DFT results

Formula & Space group & Method & Remark & Average Fermi velocity [10⁵ m/s] \\
\hline
hexagonal As1 V1 & P63/mmc & DFT (PBE) & doubtful & 2.062 \\